DFT results

## breaking of the Si-N bond by OH⁻(aq) in SiN_x modeled as the cluster Si(NH$_2$)$_2$(OH)-NHSiH$_3$, microsolvated by 4 extra waters, 1 mol/L etchant, associative route
LC-ωPBE-D3(BJ)/SMD//B3LYP-D4 results
remark: this method missed its lab check; the change with temperature is unreliable; ωB97M-V's Si-N barriers are far below those from measured etch rates
base-10 logarithm of the per-bond Eyring rate in s⁻¹ at 80 °C and an etchant concentration of 1 mol L⁻¹: 3.3